{"compound": "Al2Ti2Hf (100)", "space_group": "P4/mbm, No. 127", "system": "film 3.7 angstroms in thickness", "method": "DFT-HSE06", "density of states N(E) averaged over approximately EF ± 0.2 eV [states/eV per atom]": 0.856}
{"compound": "WRuB4", "space_group": "P-6m2", "method": "DFT-PBEsol", "density of states N(E) averaged over approximately EF ± 0.2 eV [states/eV per atom]": 0.321, "Hill-averaged shear modulus GH [GPa]": 219.3, "Hill Young's modulus EH [GPa]": 535.0, "C11 [GPa]": 525.1, "C12 [GPa]": 207.6, "C13 [GPa]": 126.9}
{"compound": "PdPt2Ti2 (100)", "space_group": "P4/mbm, No. 127", "system": "film 10.9 angstroms in thickness", "method": "r2SCAN+SOC", "density of states N(E) averaged over approximately EF ± 0.2 eV [states/eV per atom]": 0.898}
{"compound": "Hf2CSb", "space_group": "P63/mmc, No. 194", "method": "DFT-PBEsol", "density of states N(E) averaged over approximately EF ± 0.2 eV [states/eV per atom]": 0.454}
{"compound": "Al3IrTa2 (10-10)", "space_group": "P63/mmc, No. 194", "system": "film 8.9 angstroms in thickness", "method": "HSEsol+SOC", "density of states N(E) averaged over approximately EF ± 0.2 eV [states/eV per atom]": 0.341}
{"compound": "Mg4IrCu", "space_group": "P4/mmm", "system": "(110) surface, 9.1 Å film", "method": "r2SCAN-L", "density of states N(E) averaged over approximately EF ± 0.2 eV [states/eV per atom]": 0.481}
{"compound": "InRh3Mg2 (110)", "space_group": "P4/mmm, No. 123", "system": "film 8.9 angstroms in thickness", "method": "r2SCAN+SOC", "density of states N(E) averaged over approximately EF ± 0.2 eV [states/eV per atom]": 0.535}
{"compound": "In3Ir2", "space_group": "P-3m1, No. 164", "method": "optB86b-vdW", "density of states N(E) averaged over approximately EF ± 0.2 eV [states/eV per atom]": 0.612}
{"compound": "Al3PtRu2 (101)", "space_group": "P4/mmm, No. 123", "system": "film 11.4 angstroms in thickness", "method": "r2SCAN+SOC", "remark": "doubtful", "density of states N(E) averaged over approximately EF ± 0.2 eV [states/eV per atom]": 0.463}
{"compound": "Ni3Pt2Co2 (11-20)", "space_group": "R-3m, No. 166", "system": "film 6.5 angstroms in thickness", "method": "DFT-r2SCAN", "density of states N(E) averaged over approximately EF ± 0.2 eV [states/eV per atom]": 0.930, "spin polarization P close to the Fermi level [%]": -67.77, "max. atomic spin moment ms [Bohr magnetons]": 2.165}
{"compound": "Sn2InY2 (100)", "space_group": "P4/mbm, No. 127", "system": "film 11.6 angstroms in thickness", "method": "DFT-r2SCAN", "remark": "doubtful", "density of states N(E) averaged over approximately EF ± 0.2 eV [states/eV per atom]": 0.422}
{"compound": "GaAl2PAs2", "space_group": "Immm", "system": "(100) surface, 7.2 Å film", "method": "r2SCAN+D4", "density of states N(E) averaged over approximately EF ± 0.2 eV [states/eV per atom]": 0.206}
{"compound": "Ga2ZnPt2", "space_group": "P4/mbm, No. 127", "method": "r2SCAN+SOC", "density of states N(E) averaged over approximately EF ± 0.2 eV [states/eV per atom]": 0.186}
{"compound": "Cu2AgMg", "space_group": "I4/mmm, No. 139", "method": "DFT-PBEsol", "density of states N(E) averaged over approximately EF ± 0.2 eV [states/eV per atom]": 0.298, "Fermi velocity averaged over the Fermi surface [10⁵ m/s]": 11.30, "Hill-averaged shear modulus GH [GPa]": 41.49, "Hill Young's modulus EH [GPa]": 110.2, "C11 [GPa]": 134.8, "C12 [GPa]": 86.16}
{"compound": "barium disilicide", "system": "film with its surfaces parallel to the (010) planes, thickness ~8 Å, Sr replacing the outermost Ba atoms", "method": "SCAN+rVV10", "density of states N(E) averaged over approximately EF ± 0.2 eV [states/eV per atom]": 0.503}
{"compound": "Au5Hf", "space_group": "C2/m, No. 12", "method": "BLYP", "density of states N(E) averaged over approximately EF ± 0.2 eV [states/eV per atom]": 0.431}